Calculated properties

gaseous Bi(OMe), name: methoxobismuth; binary-encounter-Bethe (BEB) theory on G0W0 levels//ωB97X-D3(BJ) (remark: not checked against measurements); electron energy at the peak of the ionisation cross section 64 eV
gaseous Te(OH)(OEt), name: ethoxo(hydroxo)tellurium; binary-encounter-Bethe (BEB) theory on G0W0 levels//ωB97X-D3(BJ) (remark: not checked against measurements); electron energy at the peak of the ionisation cross section 73 eV
gaseous GeCl(OH), name: chloro(hydroxo)germanium; binary-encounter-Bethe (BEB) theory on G0W0 levels//ωB97X-D3(BJ) (remark: not checked against measurements); electron energy at the peak of the ionisation cross section 70 eV
gaseous InMe2Br, name: bromodimethylindium; binary-encounter-Bethe (BEB) theory on G0W0 levels//ωB97X-D3(BJ) (remark: not checked against measurements); electron energy at the peak of the ionisation cross section 68 eV
gaseous BMe2(CH2Ph), name: (benzyl)dimethylborane; binary-encounter-Bethe (BEB) theory on Hartree-Fock orbitals with an ωB97M-V threshold (remark: not checked against measurements); electron energy at the peak of the ionisation cross section 74 eV
gaseous CF2Br2, name: dibromodifluoromethane; binary-encounter-Bethe (BEB) theory on G0W0 levels//ωB97X-D3(BJ) (remark: not checked against measurements); electron energy at the peak of the ionisation cross section 78 eV
gaseous SiH, name: silylidyne radical; binary-encounter-Bethe (BEB) theory on G0W0 levels//ωB97X-D3(BJ) (remark: not checked against measurements); electron energy at the peak of the ionisation cross section 48 eV
gaseous In(O)Me, name: methyloxoindium; binary-encounter-Bethe (BEB) theory on G0W0 levels//ωB97X-D3(BJ) (remark: not checked against measurements); electron energy at the peak of the ionisation cross section 80 eV
gaseous GaMe2(acac), name: (acetylacetonato)dimethylgallium; binary-encounter-Bethe (BEB) theory on G0W0 levels//ωB97X-D3(BJ) (remark: not checked against measurements); electron energy at the peak of the ionisation cross section 78 eV
gaseous SO2, name: sulfur dioxide; binary-encounter-Bethe (BEB) theory on G0W0 levels//ωB97X-D3(BJ) (remark: not checked against measurements); electron energy at the peak of the ionisation cross section 93 eV
gaseous ZnEtBr, name: bromo(ethyl)zinc; binary-encounter-Bethe (BEB) theory on G0W0 levels//ωB97X-D3(BJ) (remark: not checked against measurements); electron energy at the peak of the ionisation cross section 72 eV
gaseous dmap, name: 1-dimethylamino-2-propoxyl radical; binary-encounter-Bethe (BEB) theory on G0W0 levels//ωB97X-D3(BJ) (remark: not checked against measurements); electron energy at the peak of the ionisation cross section 77 eV